We ran DFT (r2SCAN) on a N interstitial in quartz (silica) (space group P3₂21) (total magnetization (μB): 0 for q = +1, 1 for q = 0) (remark: this method missed its lab check) and found that its (+/0) defect level above the top of the valence band is 1.44 eV and its (+/0) defect level below the bottom of the conduction band is 5.16 eV.